| crystal | space group | system | theory | remark | result |
|---|---|---|---|---|---|
| GeH2(OH)⁻(g) → GeH(OH)(g) + H⁻(g) | - | - | ωB97M-V//ωB97X-D3(BJ) | not checked against measurements | dissociation energy at 0 K 2.68 eV |
| elemental silicon | Fd-3m, #227 | substitutional C on the Si site at the (111) extrinsic stacking fault, charge 0 | r2SCAN meta-GGA | not checked against measurements | segregation energy (on the site nearest the fault plane, negative if bound) 0.024 eV; segregation energy (on the lowest site near the fault, negative if bound) 0.005 eV; change in the fault energy per 1% of sites (estimated for a dilute random solution) -2.0 mJ/m² |
| zinc monoxide | P63mc, #186 | wurtzite structure, in shear on (11-20) along [0001], other stresses relaxed | r2SCAN meta-GGA | - | stiffness of the softest long-wavelength acoustic wave (at 17.5% shear strain) 21.4 GPa; stiffness of the softest long-wavelength acoustic wave (at 24.5% shear strain) 7.2 GPa |
| H3O⁺-mediated Si–O bond hydrolysis in Si(OH)2F–OSiH3 (SiO2 cluster model) in aqueous solution | - | 1 further explicit water, etchant at 1 mol/L, associative path | DLPNO-CCSD(T)/CBS//B3LYP-D4 plus ωB97M-V/SMD solvation | this method missed its lab check; in ωB97M-V/SMD it lies below a neighboring minimum, so is no barrier from that side; with so few waters the separated reactants lie too high, so the etchant seems too reactive | Gibbs energy of the first transition state relative to the separated reactants (Si-O forms and H transfer, 25 °C) 76.2 kJ/mol |